First-principles data

GGA-PBE predicts that L21 LuCu2In (at a pressure of 10 GPa) has a softest optical mode frequency at q = 0 (negative if unstable) of 138.5 1/cm.

PET-OMat-S (machine-learned potential) gives hexagonal ordered Nb0.5Ta0.5N in P-6m2 a softest optical mode frequency at q = 0 (negative if unstable) of 170.3 1/cm.

MACE-MPA-0 (machine-learned potential) gives tetragonal RuCoSi4 in P4/mmm a softest optical mode frequency at q = 0 (negative if unstable) of 156.8 1/cm.

SCAN gives CuAu-ordered Ga2AsP in P-4m2 a softest optical mode frequency at q = 0 (negative if unstable) of 92.35 1/cm.

SevenNet-0 (machine-learned potential) gives trigonal Na2CoGaO4 in P-3m1 a softest optical mode frequency at q = 0 (negative if unstable) of 52.80 1/cm.

GGA-PBEsol predicts that PtH4 in I41md (+1% biaxial strain in the (001) plane) has a softest optical mode frequency at q = 0 (negative if unstable) of 119.8 1/cm.

GGA-PBE predicts that hcp copper ([11-20] axis strained by +3%, remaining dimensions unchanged) has a softest optical mode frequency at q = 0 (negative if unstable) of 101.2 1/cm.

GGA-PBE predicts that rhombohedral SrMgS2 in R-3m (remark: doubtful) has a softest optical mode frequency at q = 0 (negative if unstable) of 151.7 1/cm.